Computed values

- Na$_{2}$TlSbI$_{6}$ (R3, rhombohedral), sodium-site lead (site 1 of 2), 1 in 8: SevenNet-0 (machine-learned potential) substitutional energy 1.1 eV
- Ag$_{3}$Te$_{2}$ (P2, monoclinic), silver-site indium (10-fold site), 1 in 18: r2SCAN+rVV10 (remark: doubtful: it includes the strain energy of another functional's geometry) substitutional energy -0.6 eV